Calculated properties

We ran HSE06 on the N_i defect in Al3InP4 (P-43m, no. 215) (ordered phase of the alloy) and found that its nearest-neighbour N–P distance, charge state +1 is 1.75 Å, its nearest-neighbour N–P distance, charge state 0 is 1.66 Å and its nearest-neighbour N–P distance, charge state -1 is 1.72 Å.